Computed values

Formula  Space group  Theory  Result
iron platinum germanide (Fe2PtGe)  P4/mmm, #123  r²SCAN  states at Fermi level with spin-orbit coupling 0.57 per eV per atom
TiPtZn2  F-43m  r²SCAN  reflectance (450 nm) 43 %; reflectance (550 nm) 50 %; reflectance (633 nm) 57 %; reflectance (650 nm) 58 %